{"formula": "ZnSe", "sg": "P3m1", "case": "+1% biaxial strain in the (0001) plane", "xc": "PET-OMAD-S (machine-learned potential)", "elastic strain energy [meV per atom]": 1.774, "average of the two in-plane principal stresses (tension taken as positive) [GPa]": 1.247}
{"formula": "CaMgZn2Al", "sg": "I-4m2", "case": "-1.5% biaxial strain in the (001) plane", "xc": "PET-OMat-S (machine-learned potential)", "elastic strain energy [meV per atom]": 1.886, "average of the two in-plane principal stresses (tension taken as positive) [GPa]": -1.028}
{"formula": "HgBe3S2Se2", "sg": "Pmm2", "case": "-0.8% biaxial strain in the (001) plane", "xc": "DFT (r2SCAN)", "elastic strain energy [meV per atom]": 0.876, "average of the two in-plane principal stresses (tension taken as positive) [GPa]": -0.971}
{"formula": "corundum-type In2O3", "sg": "R-3c", "case": "+1.5% biaxial strain in the (11-20) plane, other dimensions held", "xc": "DFT (PBEsol)", "elastic strain energy [meV per atom]": 6.187, "average of the two in-plane principal stresses (tension taken as positive) [GPa]": 5.011}
{"formula": "chalcopyrite CuGaTe2", "sg": "I-42d", "case": "+1.5% uniaxial strain along [001], other dimensions held", "xc": "DFT (PBEsol)", "elastic strain energy [meV per atom]": 1.462, "uniaxial stress (tension positive) [GPa]": 1.159}
{"formula": "Cd2Zn3S3Se2", "sg": "Imm2", "case": "+1% biaxial strain in the (010) plane", "xc": "r2SCAN+D3(BJ)-ATM", "elastic strain energy [meV per atom]": 1.640, "average of the two in-plane principal stresses (tension taken as positive) [GPa]": 1.151}
{"formula": "NaTbO2", "sg": "I41/amd", "case": "-0.5% biaxial strain in the (001) plane", "xc": "PET-OMat-S (machine-learned potential)", "elastic strain energy [meV per atom]": 0.484, "average of the two in-plane principal stresses (tension taken as positive) [GPa]": -1.101}
{"formula": "Cs2AgRhCl6", "sg": "P-3m1", "case": "+1% biaxial strain in the (10-10) plane", "xc": "DFT (r2SCAN)", "elastic strain energy [meV per atom]": 0.432, "average of the two in-plane principal stresses (tension taken as positive) [GPa]": 0.233}
{"formula": "zinc-blende BP", "sg": "F-43m", "case": "+4.5% shear strain between [110] and [001]", "xc": "AM05", "elastic strain energy [meV per atom]": 13.59, "shearing stress [GPa]": 8.226}
{"formula": "cubic BAs", "case": "+2% biaxial strain in the (110) plane, other dimensions held", "xc": "GFN1-xTB (tight binding)", "elastic strain energy [meV per atom]": 12.55, "average of the two in-plane principal stresses (tension taken as positive) [GPa]": 7.332}
{"formula": "ScInSe2", "sg": "P63/mmc", "case": "-1% biaxial strain in the (0001) plane", "xc": "DFT (PBEsol)", "elastic strain energy [meV per atom]": 1.370, "average of the two in-plane principal stresses (tension taken as positive) [GPa]": -0.926}
{"formula": "PtS2Cl2", "sg": "C2/m", "case": "+2.4% uniaxial strain along [010]", "xc": "vdW-DF3-opt2", "elastic strain energy [meV per atom]": 3.515, "uniaxial stress (tension positive) [GPa]": 2.400}
{"formula": "delafossite LaCuO2", "sg": "R-3m", "case": "+1.2% biaxial strain in the (0001) plane", "xc": "PET-OMAD-S (machine-learned potential)", "elastic strain energy [meV per atom]": 2.915, "average of the two in-plane principal stresses (tension taken as positive) [GPa]": 2.132}
{"formula": "AlBNP", "sg": "Pmm2", "case": "-1% biaxial strain in the (010) plane", "xc": "CHGNet 0.3.0 (machine-learned potential)", "remark": "doubtful: it relaxed to a cell whose proportions differ from the given one's by over 8%", "elastic strain energy [meV per atom]": 1.332, "average of the two in-plane principal stresses (tension taken as positive) [GPa]": -1.379}
{"formula": "CdCN2", "sg": "R-3m", "case": "+3% biaxial strain in the (11-20) plane", "xc": "DFT (r2SCAN)", "elastic strain energy [meV per atom]": 13.76, "average of the two in-plane principal stresses (tension taken as positive) [GPa]": 5.616}
{"formula": "ScInN2", "sg": "R3m", "case": "-1.5% biaxial strain in the (0001) plane", "xc": "DFT (PBEsol)", "elastic strain energy [meV per atom]": 6.004, "average of the two in-plane principal stresses (tension taken as positive) [GPa]": -4.235}
{"formula": "Ga2TeSe", "sg": "P-6m2", "case": "+2.4% uniaxial strain along [11-20], other dimensions held", "xc": "rVV10", "elastic strain energy [meV per atom]": 3.604, "uniaxial stress (tension positive) [GPa]": 1.642}
{"formula": "Cd3Hg2S4Te", "sg": "Imm2", "case": "-3% biaxial strain in the (100) plane", "xc": "Stillinger-Weber (force field)", "elastic strain energy [meV per atom]": 16.84, "average of the two in-plane principal stresses (tension taken as positive) [GPa]": -3.497}
{"formula": "NaAg2ScCl6", "sg": "R-3", "case": "+1% uniaxial strain along [1-100]", "xc": "DFT (PBEsol)", "elastic strain energy [meV per atom]": 0.189, "uniaxial stress (tension positive) [GPa]": 0.260}
{"formula": "rock-salt MgTe", "case": "+1.5% biaxial strain in the (001) plane, other dimensions held", "xc": "DFT (PBEsol)", "elastic strain energy [meV per atom]": 3.809, "average of the two in-plane principal stresses (tension taken as positive) [GPa]": 1.703}
{"formula": "Ti3C2N", "sg": "P-3m1", "case": "+1.6% uniaxial strain along [1-100]", "xc": "GFN1-xTB (tight binding)", "elastic strain energy [meV per atom]": 2.574, "uniaxial stress (tension positive) [GPa]": 5.107}
{"formula": "PbS2", "sg": "I4/mcm", "case": "+3.6% uniaxial strain along [100]", "xc": "SCAN+rVV10", "elastic strain energy [meV per atom]": 3.701, "uniaxial stress (tension positive) [GPa]": 1.405}
{"formula": "Sr2ZnTe2F2", "sg": "P-4m2", "case": "+3.6% biaxial strain in the (100) plane, other dimensions held", "xc": "SevenNet-0+D3(BJ) (machine-learned potential)", "elastic strain energy [meV per atom]": 17.41, "average of the two in-plane principal stresses (tension taken as positive) [GPa]": 3.142}
{"formula": "Ba2SeH2", "sg": "I4/mmm", "case": "-0.5% biaxial strain in the (100) plane", "xc": "WC", "elastic strain energy [meV per atom]": 0.386, "average of the two in-plane principal stresses (tension taken as positive) [GPa]": -0.430}